{"compound": "La2YTa2SbO12", "space_group": "C2/c", "method": "HSEsol", "net moment [μB/atom]": 0.0}
{"compound": "SnTe", "space_group": "P63mc", "system": "(10-11) surface", "method": "r²SCAN+rVV10", "surface energy [J/m2]": 0.4}
{"compound": "NaBa2Ge2", "space_group": "#127", "method": "r²SCAN", "remark": "the magnetic order is undecided", "largest atomic moment [μB]": 0.06, "magnetisation [T]": 0.02, "size of the spin polarisation at Fermi level [%]": 11}
{"compound": "MgZn2BeS4", "space_group": "I-42m", "system": "temperature: 300", "method": "r²SCAN+rVV10", "lattice thermal conductivity along c at 300 K by the Boltzmann equation in r2SCAN [W/(m K)]": 15.83}
{"compound": "InSiPS", "space_group": "#31", "method": "r²SCAN+rVV10", "density [g/cm³]": 4.12, "energy above competing phases [meV/atom]": 118, "cohesive energy [eV/atom]": 3.86}
{"compound": "TaReSi4", "space_group": "#123", "method": "r²SCAN", "density [g/cm³]": 9.73, "energy above competing phases [meV/atom]": 76, "cohesive energy [eV/atom]": 6.00, "states at Fermi level [per eV per atom]": 0.22}
{"compound": "SiO2", "space_group": "#217", "method": "r²SCAN", "static permittivity": 3, "expt.": "SiO2 (phase not stated): static permittivity 3.9"}
{"compound": "Na2Si2O5", "space_group": "#80", "method": "r²SCAN", "calculated band gap [eV]": 5.1}
{"compound": "AlVO4", "space_group": "#109", "method": "r²SCAN", "volume [Å³/atom]": 9}
{"compound": "PF3(010) surface", "space_group": "#62", "method": "r²SCAN+rVV10", "surface energy [J/m2]": 0.1}
{"compound": "Ti3SeS5", "space_group": "Pmn21", "method": "DD-RSH-CAM with spin-orbit coupling", "calculated excess of the least direct gap over the band gap by DD-RSH-CAM [eV]": 0.20}
{"compound": "Ca2CdBi2", "space_group": "Cmc21", "method": "r²SCAN+rVV10", "net moment [μB/atom]": 0.0}